r²SCAN+rVV10 run on Cu2BaSe3 (Cmcm) finished: magnetization M = 0.00 μB per atom
r²SCAN+rVV10 run on TcRb2I4Br2 (I4/mmm) finished: magnetization M = 0.00 μB per atom